Calculated properties

compound	space group	case	functional	result
Ga3P2As	Cc	neutral arsenic-on-phosphorus antisite defect (site 1 of 2), 36 atoms per supercell	DFT (LDA)	calculated widest gap near the Fermi level 1.170 eV; calculated gap between filled and empty levels 1.170 eV
Ba3Au	R-3m	-	DFT-PBEsol	density of states within about 0.2 eV of the Fermi level 1.033 states/eV per atom; mean Fermi velocity 2.706 10⁵ m/s; shear modulus (Hill average) 5.62 GPa; Young's modulus (Hill average) 14.56 GPa; elastic constant C11 23.93 GPa; elastic constant C12 7.07 GPa
nickel perrhenate	P-3m1	2D slab, 2L	rMS-RPBEl	electron affinity 5.2 eV
Ba2Au3Ga4Ge	C222	cadmium-on-gallium substitution (site 2 of 3), 1 in every 12 substituted	MS-PBEl	density of states within about 0.4 eV of the Fermi level 0.476 states/eV per atom